Q: What does PBEsol+D3 give for Cu₄MgCaSi₂Se₆Te₂ [Cm] (remark: doubtful: it includes the strain energy of another functional's geometry)?
A: The ΔE_mix vs. Cm MgCu₂SiSe₃Te and Cm CaCu₂SiSe₃Te is 9.067 meV/atom.